DFT results

compound & symmetry & theory & formation energy per atom [eV/atom] \\
\hline
barium aluminum sulfide & P4/nbm, tetragonal & PET-MAD-S 1.6 (machine-learned potential) & -1.76 \\
Fe6Co3Pt2Ni & P4mm, tetragonal & PBEsol & -0.05 \\